First-principles data

When an O vacancy with added 2 F near the interface of monoclinic HfO2(001) on amorphous SiO2 (6.2 Å into the amorphous SiO2 from interface 1) is calculated with DFT-HSE06 (remark: one site in one model; shallow levels aren't counted), the stable charge across the gap of monoclinic HfO2 is 0.00 e.